Simulation summary

Crystal	Case	Functional	Remark	E$_{TS}$ − E$_{IS}$, with the adsorbed reactant as initial state [eV]
reaction Mo(acac)* → Mo(CH3C(O)CHC(CH2)O)* + H* on Mo(111)	acac: acetylacetonate	r2SCAN+rVV10//rev-vdW-DF2	the same calculation in rev-vdW-DF2 missed its lab check	0.44
cyclo[C(CHCH)CHCHCHCHCH]* → cyclo[C(CHC)CHCHCHCHCH]* + H* on Ru(10$\bar{1}$5)	-	optB88-vdW//rev-vdW-DF2	the same calculation in rev-vdW-DF2 missed its lab check	0.46